Calculated properties

Task: estimate the rVV10 result for Te4Sb3AsBr4 (Cm).
Answer: lowest zone-center optical phonon frequency (negative if imaginary) 37.57 cm⁻¹